Simulation summary

With DFT-PBEsol, we obtain for B2 TiRu (No. 221) an average DOS within approximately ±0.2 eV of the Fermi level of 0.254 states/eV per atom and a ⟨vF⟩ of 7.098 10⁵ m/s. With DFT-r2SCAN, we obtain for NbW₂Si₆ (No. 69) (+2% uniaxial strain parallel to [001]) an average DOS within approximately ±0.2 eV of the Fermi level of 0.254 states/eV per atom. With WC, we obtain for eta2-AlCu an average DOS within approximately ±0.2 eV of the Fermi level of 0.204 states/eV per atom. With DFT-PBE, we obtain for FeSi-type MnSi (+1% (111) biaxial strain) an average DOS within approximately ±0.2 eV of the Fermi level of 0.627 states/eV per atom, a spin polarisation in the vicinity of the Fermi level of -52.34 %, a maximum local spin moment of 1.020 μB, an energy difference ΔE with respect to the unstrained lattice of 3.075 meV atom⁻¹ and a ⟨σ∥⟩ (tension positive) of 4.272 GPa. Measurements on unstrained MnSi (B20, P213) find an ordered moment of 0.4 μB (for Mn, approximate, low-temperature helical phase). With RPBE, we obtain for Cu2O3 (Pn-3m) an average DOS within approximately ±0.2 eV of the Fermi level of 0.860 states/eV per atom. Calculations on SrAu2As2 (P4/nmm) with BLYP yield an average DOS within approximately ±0.2 eV of the Fermi level of 0.359 states/eV per atom. With WC, we obtain for LaCu2In (Fm-3m) (-3% uniaxial strain along [111]) an average DOS within approximately ±0.2 eV of the Fermi level of 0.375 states/eV per atom, a ⟨vF⟩ of 5.208 10⁵ m/s, an energy difference ΔE with respect to the unstrained lattice of 6.599 meV atom⁻¹ and a stress along the uniaxial loading direction (positive for tension) of -3.796 GPa. Calculations on Cd3SeTe2 (P-3m1) with DFT-PBEsol yield an average DOS within approximately ±0.2 eV of the Fermi level of 0.351 states/eV per atom. With WC, we obtain for Pd3Ni3GeSi2 (Pm) an average DOS within approximately ±0.2 eV of the Fermi level of 0.246 states/eV per atom. Calculations on La₂FeAlO₆ (No. 123) (at 6 gigapascals) with TPSS yield an average DOS within approximately ±0.2 eV of the Fermi level of 0.248 states/eV per atom and a spin polarisation in the vicinity of the Fermi level of -58.04 %. Calculations on W2Mo3 (R-3m) (at 5 GPa) with AM05 yield an average DOS within approximately ±0.2 eV of the Fermi level of 0.769 states/eV per atom. With DFT-PBEsol, we obtain for Hf3CoRu2B3 (Amm2) (-1% biaxial strain in the (100) plane) an average DOS within approximately ±0.2 eV of the Fermi level of 0.295 states/eV per atom, an energy difference ΔE with respect to the unstrained lattice of 3.839 meV atom⁻¹ and a ⟨σ∥⟩ (tension positive) of -4.640 GPa. With DFT (LDA), we obtain for CuAl₃ (No. 12) (-1.2% uniaxial strain parallel to [100]) an average DOS within approximately ±0.2 eV of the Fermi level of 0.338 states/eV per atom. With DFT-PBE, we obtain for C11b MoGe₂ an average DOS within approximately ±0.2 eV of the Fermi level of 0.225 states/eV per atom and a ⟨vF⟩ of 3.985 10⁵ m/s. With DFT-PBE, we obtain for Cu₂NiIn (No. 216) (at 10 gigapascals) an average DOS within approximately ±0.2 eV of the Fermi level of 0.403 states/eV per atom and a ⟨vF⟩ of 8.502 10⁵ m/s. With PBE+U, we obtain for HfVO₄ (No. 119) an average DOS within approximately ±0.2 eV of the Fermi level of 0.557 states/eV per atom, a spin polarisation in the vicinity of the Fermi level of 100 % and a maximum local spin moment of 1.197 μB. With DFT-PBE, we obtain for Mg₃Cu₃As₄ (No. 215) (+3% (001) biaxial strain) an average DOS within approximately ±0.2 eV of the Fermi level of 0.513 states/eV per atom, an energy difference ΔE with respect to the unstrained lattice of 8.078 meV atom⁻¹ and a ⟨σ∥⟩ (tension positive) of 2.199 GPa. With DFT-PBE, we obtain for CoCu2 (I4/mmm) an average DOS within approximately ±0.2 eV of the Fermi level of 0.824 states/eV per atom, a ⟨vF⟩ of 3.510 10⁵ m/s, a spin polarisation in the vicinity of the Fermi level of -62.68 % and a maximum local spin moment of 1.649 μB. With LAK, we obtain for CSi₃ (No. 166) an average DOS within approximately ±0.2 eV of the Fermi level of 0.150 states/eV per atom. With DFT-PBE, we obtain for Zr₃Ag₃Hg₂ (No. 25) (at 8 gigapascals) an average DOS within approximately ±0.2 eV of the Fermi level of 0.602 states/eV per atom. With DFT-PBEsol, we obtain for SnCSi (No. 8) an average DOS within approximately ±0.2 eV of the Fermi level of 0.178 states/eV per atom. With DFT-PBEsol, we obtain for CaIn2 (P63/mmc) an average DOS within approximately ±0.2 eV of the Fermi level of 0.164 states/eV per atom. Calculations on 4H-Ag (No. 194) with LDA (VWN) yield an average DOS within approximately ±0.2 eV of the Fermi level of 0.280 states/eV per atom and a ⟨vF⟩ of 13.52 10⁵ m/s. Calculations on Ni₂AgSn (No. 225) (+1.5% uniaxial strain parallel to [111]) with DFT-PBEsol yield an average DOS within approximately ±0.2 eV of the Fermi level of 0.554 states/eV per atom, a ⟨vF⟩ of 6.242 10⁵ m/s, an energy difference ΔE with respect to the unstrained lattice of 1.857 meV atom⁻¹ and a stress along the uniaxial loading direction (positive for tension) of 2.779 GPa.